| Compound | System | Functional | Remark | Energy of the transition state less that on the clean surface, both relative to the gas [eV] |
|---|---|---|---|---|
| the reaction Ir(MeCp)(cod)* → Ir(MeCp)* + cod* on Ir(211) precovered with 7.7 NH per nm² | 1.82 nm² cell, cod: 1,5-cyclooctadiene | r2SCAN+rVV10//rev-vdW-DF2 | the same calculation in rev-vdW-DF2 missed its lab check on clean surfaces' barriers; DFT didn't follow the whole path; it binds differently on the clean surface; the clean surface's value is doubtful | 4.61 |
| H2* dissociation to 2 H* on CoSi(100) (Co/Si termination, 17.9 H/nm² precoverage) | periodic surface cell of 1.17 square nanometres | r2SCAN+rVV10//rev-vdW-DF2 | the same calculation in rev-vdW-DF2 missed its lab check on clean surfaces' barriers; getting through the layer probably has a higher barrier; the slab's lower magnetic state isn't used; it binds differently on the clean surface; the top lies below the separated reactants or products | 0.33 |
| *CH3OH → *CH2OH + *H on (CH3)3CN*-precovered Mo(321), 3.0 (CH3)3CN* nm⁻² | periodic surface cell of 1.67 square nanometres | RPBE//rev-vdW-DF2 | the layer has a lower arrangement that the search missed; the layer rearranges into a higher form than its reference, and a lower one may exist; the search may have missed a lower arrangement of the layer; the clean surface's cell may differ in width | 0.96 |
| the reaction HCOOH* → COOH* + H* on Ru(0001) precovered with 1.9 (MeCp) per nm² | 1.59 nm² cell | r2SCAN+rVV10//rev-vdW-DF2 | the same calculation in rev-vdW-DF2 missed its lab check on clean surfaces' barriers; the clean surface's cell may differ in width | 0.04 |
| reaction Sc(N(CH3)2)3* → Sc(CH3NCH2)(N(CH3)2)2* + H* on Al/Sc-terminated Al3Sc(111) precovered with 5.4 C2H5 per nm² | periodic surface cell of 2.03 square nanometres | RPBE//rev-vdW-DF2 | the barrier may be too high, as the path starts above the reactants' lowest state; it binds differently on the clean surface | 2.09 |
| reaction Ni(Me-amd)2* → Ni(CH3NC(CH3)NCH2)(Me-amd)* + H* on Al/Ni-terminated NiAl(110) precovered with 2.4 Me-amd per nm² | 1.64 nm² cell, Me-amd: N,N'-dimethylacetamidinate | RPBE//rev-vdW-DF2 | it binds differently on the clean surface | 4.30 |
| Ru(C6H6)* → Ru* + C6H6* step on a RuAl(100) surface terminated by Al and precovered with 9.3 Al atoms per nm² | periodic surface cell of 1.07 square nanometres | optB88-vdW//rev-vdW-DF2 | the same calculation in rev-vdW-DF2 missed its lab check on clean surfaces' barriers; only an estimate, as no saddle converged; it binds differently on the clean surface; the clean surface's value is doubtful | -1.83 |
| reaction SiH3CH3* → SiH2CH3* + H* on Si-terminated MnP-type RhSi(011) (axes b < a < c) precovered with 4.4 PF3 per nm² | periodic surface cell of 1.58 square nanometres | rev-vdW-DF2 | this method missed its lab check on clean surfaces' barriers; it binds differently on the clean surface | 0.25 |